Formula & Space group & System & Method & Result \\
\hline
PdMg3 & P63cm & - & PBEsol & density of electronic states g(E) within roughly 0.4 eV on either side of the Fermi level 0.428 states/eV per atom \\
orthorhombic GaLaO3 & Pnma & substitutional Cd impurity at the Ga site, site fraction 1/8 & PBEsol & substitution energy 4.4 eV \\